DFT results

Crystal; Space group; Theory; Remark; Highest zone-center phonon [cm⁻¹]
Co₃CuRu₃; R3m; MACE-MPA-0 (machine-learned potential); without LO-TO splitting; 219